First-principles data

Ca5Si2N6 [C2/c] was studied in r²SCAN shifted to the HSE06 gap, where its direct absorption onset at α = 1 μm⁻¹ equals 3.54 eV, its calculated offset of the absorption onset above the band gap equals 0.20 eV, its direct absorption onset at α = 10 μm⁻¹ equals 4.24 eV, its absorption coefficient at 589 nm from direct transitions equals 0.00 per μm and its photovoltaic efficiency limit of a 0.5 μm film from direct optical transitions equals 1.0 %.
Ti(SO4)2 [C2/m] was studied in r²SCAN+rVV10 shifted to the HSE06 gap, where its direct absorption onset at α = 1 μm⁻¹ equals 3.99 eV, its calculated offset of the absorption onset above the band gap equals 0.07 eV, its direct absorption onset at α = 10 μm⁻¹ equals 4.43 eV, its absorption coefficient at 589 nm from direct transitions equals 0.00 per μm and its photovoltaic efficiency limit of a 0.5 μm film from direct optical transitions equals 0.0 %.
Within r²SCAN shifted to the HSE06 gap, calcium lanthanum bismuth oxide (Ca2LaBiO6) [P21/c] is found to have a direct absorption onset at α = 1 μm⁻¹ of 4.01 eV, a calculated offset of the absorption onset above the band gap of 0.43 eV, a direct absorption onset at α = 10 μm⁻¹ of 4.27 eV, an absorption coefficient at 589 nm from direct transitions of 0.00 per μm and a photovoltaic efficiency limit of a 0.5 μm film from direct optical transitions of 0.0 %.
barium magnesium oxide (BaMg2O3) [Immm] was studied in r²SCAN shifted to the HSE06 gap, where its direct absorption onset at α = 1 μm⁻¹ equals 5.21 eV, its calculated offset of the absorption onset above the band gap equals 0.50 eV, its direct absorption onset at α = 10 μm⁻¹ equals 5.86 eV, its absorption coefficient at 589 nm from direct transitions equals 0.00 per μm and its photovoltaic efficiency limit of a 0.5 μm film from direct optical transitions equals 0.0 %.
Within r²SCAN+U+rVV10 shifted to the HSE06 gap, WSF4 [Pca21] is found to have a direct absorption onset at α = 1 μm⁻¹ of 4.20 eV, a calculated offset of the absorption onset above the band gap of 0.02 eV, a direct absorption onset at α = 10 μm⁻¹ of 4.26 eV, an absorption coefficient at 589 nm from direct transitions of 0.00 per μm and a photovoltaic efficiency limit of a 0.5 μm film from direct optical transitions of 0.0 %.
LaCrGeO5 [Pbam] was studied in r²SCAN+U shifted to the HSE06 gap, where its direct absorption onset at α = 1 μm⁻¹ equals 4.83 eV, its calculated offset of the absorption onset above the band gap equals 0.58 eV, its direct absorption onset at α = 10 μm⁻¹ equals 5.37 eV, its absorption coefficient at 589 nm from direct transitions equals 0.00 per μm and its photovoltaic efficiency limit of a 0.5 μm film from direct optical transitions equals 0.0 %.
Within r²SCAN shifted to the HSE06 gap, Y2InSbO7 [Imma] is found to have a direct absorption onset at α = 1 μm⁻¹ of 4.90 eV, a calculated offset of the absorption onset above the band gap of 0.87 eV, a direct absorption onset at α = 10 μm⁻¹ of 5.58 eV, an absorption coefficient at 589 nm from direct transitions of 0.00 per μm and a photovoltaic efficiency limit of a 0.5 μm film from direct optical transitions of 0.0 %.
C18H10N4O4Zn [P-1] was studied in r²SCAN+rVV10 shifted to the HSE06 gap, where its direct absorption onset at α = 1 μm⁻¹ equals 3.99 eV, its calculated offset of the absorption onset above the band gap equals 0.32 eV, its direct absorption onset at α = 10 μm⁻¹ equals 4.38 eV, its absorption coefficient at 589 nm from direct transitions equals 0.00 per μm and its photovoltaic efficiency limit of a 0.5 μm film from direct optical transitions equals 0.1 %.
Within r²SCAN shifted to the HSE06 gap, KTh2(PO4)3 [C2/c] is found to have a direct absorption onset at α = 1 μm⁻¹ of 7.16 eV, a calculated offset of the absorption onset above the band gap of 0.15 eV, a direct absorption onset at α = 10 μm⁻¹ of 7.45 eV, an absorption coefficient at 589 nm from direct transitions of 0.00 per μm and a photovoltaic efficiency limit of a 0.5 μm film from direct optical transitions of 0.0 %.
cesium strontium protactinium sulfide (Cs3Sr2PaS6) [C2/m] was studied in r²SCAN+rVV10 shifted to the HSE06 gap, where its direct absorption onset at α = 1 μm⁻¹ equals 3.73 eV, its calculated offset of the absorption onset above the band gap equals 0.28 eV, its direct absorption onset at α = 10 μm⁻¹ equals 3.79 eV, its absorption coefficient at 589 nm from direct transitions equals 0.00 per μm and its photovoltaic efficiency limit of a 0.5 μm film from direct optical transitions equals 0.8 %.
yttrium tungsten oxide (Y2WO6) [P2/c] was studied in r²SCAN shifted to the HSE06 gap, where its direct absorption onset at α = 1 μm⁻¹ equals 4.89 eV, its calculated offset of the absorption onset above the band gap equals 0.03 eV, its direct absorption onset at α = 10 μm⁻¹ equals 5.05 eV, its absorption coefficient at 589 nm from direct transitions equals 0.00 per μm and its photovoltaic efficiency limit of a 0.5 μm film from direct optical transitions equals 0.0 %.
Within r²SCAN+rVV10 shifted to the HSE06 gap, C12H23PSe [P-1] is found to have a direct absorption onset at α = 1 μm⁻¹ of 5.07 eV, a calculated offset of the absorption onset above the band gap of 0.07 eV, a direct absorption onset at α = 10 μm⁻¹ of 5.94 eV, an absorption coefficient at 589 nm from direct transitions of 0.00 per μm and a photovoltaic efficiency limit of a 0.5 μm film from direct optical transitions of 0.0 %.
Rb4CdBr6 [R-3c] was studied in r²SCAN+rVV10 shifted to the HSE06 gap, where its direct absorption onset at α = 1 μm⁻¹ equals 4.69 eV, its calculated offset of the absorption onset above the band gap equals 0.19 eV, its direct absorption onset at α = 10 μm⁻¹ equals 5.13 eV, its absorption coefficient at 589 nm from direct transitions equals 0.00 per μm and its photovoltaic efficiency limit of a 0.5 μm film from direct optical transitions equals 0.0 %.
C6H8N12Zn [P-1] was studied in r²SCAN+rVV10 shifted to the HSE06 gap, where its direct absorption onset at α = 1 μm⁻¹ equals 4.77 eV, its calculated offset of the absorption onset above the band gap equals 0.25 eV, its direct absorption onset at α = 10 μm⁻¹ equals 5.84 eV, its absorption coefficient at 589 nm from direct transitions equals 0.00 per μm and its photovoltaic efficiency limit of a 0.5 μm film from direct optical transitions equals 0.0 %.
Within r²SCAN+rVV10 shifted to the HSE06 gap, LaAtBr2 [P21/m] is found to have a direct absorption onset at α = 1 μm⁻¹ of 3.63 eV, a calculated offset of the absorption onset above the band gap of 0.18 eV, a direct absorption onset at α = 10 μm⁻¹ of 3.84 eV, an absorption coefficient at 589 nm from direct transitions of 0.00 per μm and a photovoltaic efficiency limit of a 0.5 μm film from direct optical transitions of 0.8 %.
Rb3K3MgCl8 [R-3m] was studied in r²SCAN+rVV10 shifted to the HSE06 gap, where its direct absorption onset at α = 1 μm⁻¹ equals 6.16 eV, its calculated offset of the absorption onset above the band gap equals 0.07 eV, its direct absorption onset at α = 10 μm⁻¹ equals 7.61 eV, its absorption coefficient at 589 nm from direct transitions equals 0.00 per μm and its photovoltaic efficiency limit of a 0.5 μm film from direct optical transitions equals 0.0 %.